{"compound": "AlN", "system": "Si_{Al}–Sc_{Al} center, charge 0, spin 1/2, about C1 symmetry, nucleus: Sc with 4 N at 2.05 to 2.13 Å, part of the defect and with the most spin", "method": "PBEsol on HSE06 geometries", "remark": "not checked against measurements", "⁴⁵Sc quadrupolar coupling constant CQ [MHz]": -17.3}
{"compound": "GaN", "system": "Sc_{Ga}–Mn_{Ga} center, charge +2, spin 1, about Cs symmetry, nucleus: Sc with 4 N at 2.04 to 2.14 Å, part of the defect, 3.18 Å from the atom with the most spin", "method": "DD-PBE0 on HSE06 geometries", "remark": "not checked against measurements", "⁴⁵Sc quadrupolar coupling constant CQ [MHz]": -10.7}
{"compound": "4H-SiC", "space_group": "P63mc", "system": "Cl on C's site next to Sc on Si's site, 4H polytype, charge +1, spin 1/2, on the quasi-cubic site of C and the quasi-cubic site of Si, about Cs symmetry, nucleus: Sc with 4 C at 2.06 to 2.36 Å and 1 Cl at 2.49 Å, part of the defect, 4.11 Å from the atom with the most spin", "method": "PBEsol on HSE06 geometries", "remark": "not checked against measurements", "⁴⁵Sc quadrupolar coupling constant CQ [MHz]": -43.5}